Simulation summary

C₈H₂F₄O₄ [C2/m], at 4.5 GPa by r²SCAN+D3(BJ) → harmonic mean of the directional hole effective masses 3.929 mₑ
C₂H₆N₄Se₂ [P2₁/c], at 1.5 GPa by rVV10 → conduction-band effective mass 2.63 mₑ